Computed values

We ran r²SCAN on hexagonal Ge2 Mg3 Pt1 Y3 [P6̄2m] and found that its electric field gradient V_zz at Pt is 15.0 ×10²¹ V/m² and its asymmetry parameter of the electric field gradient at Pt is 0.00.
We ran r2SCAN with spin–orbit coupling on tetragonal Ag1 Mn1 Zn6 [P4/mmm] and found that its orbital contribution to the Mn magnetic moment with spins oriented along the c axis is 0.010 Bohr magnetons and its m_orb(Mn) for M ∥ a is 0.011 Bohr magnetons.